First-principles data

[revM06] ScInN2 (P-3m1), P-3m1 order with 25% unlike pairs (remark: doubtful: it includes the strain energy of another functional's geometry): configurational energy relative to the ordered P-3m1 structure containing 50% unlike pairs = -6.886 meV atom⁻¹